At the r2SCAN + one-dimensional multiphonon theory with HSE06 coupling level, the hydrogen–oxygen complex (H_i–O_i) in monoclinic HfO2 (net magnetization 1 μB (q = -2), 0 μB (q = -3), metastable geometry for q = -2) (remark: one charge is never the lowest (negative U); the pair isn't bound at some charges; from an extrapolated curve; such values missed their lab check badly, and real capture can be far faster) shows a direct multiphonon capture cross-section at 300 K (electron capture at charge -2) of 4.5e-19 cm².

According to HISS + one-dimensional multiphonon theory with HSE06 coupling, the lithium–nitrogen complex (Li_Zn–N_O) in InGaZnO4 (P2/m) (cation-ordered model, O sublattice site surrounded by 2 Ga + 2 Zn at 2.03 Å on average, spin moment 2 μB at charge +2 and 1 μB at charge +1, higher-energy local minimum at charge +1) (remark: one charge is never the lowest (negative U); one vibration describes it poorly; near or past the s-wave limit, so it only shows fast capture; depends on where the coupling is taken; such values missed their lab check badly, and real capture can be far faster) has a direct multiphonon capture cross-section at 300 K (electron capture at charge +2) of 2.4e-13 cm².